DFT results

HSE06 predicts that Ga on Al's site next to La on Al's site in alpha-Al2O3 (R-3c) (in its lowest form at each charge) (remark: it may have changed its form; not checked against measurements) has a formation enthalpy change of the defect in charge state -2 with -2% equibiaxial strain in the (001) plane, Fermi energy at the valence-band edge of 1761 meV.